First-principles data

formula & symmetry & lab value & functional & remark & formation energy per atom [eV/atom] \\
\hline
cubic NaI (sodium iodide) & Fm-3m, No. 225 & formation enthalpy = -287.9 kJ/mol, or -1.492 eV/atom (rock salt (B1), 298 K) & DFT-PBE & doubtful: it includes the strain energy of another functional's geometry & -1.39 \\
Fe8SeSTe6 & Amm2 & - & PET-OMat-S (machine-learned potential) & - & -0.13 \\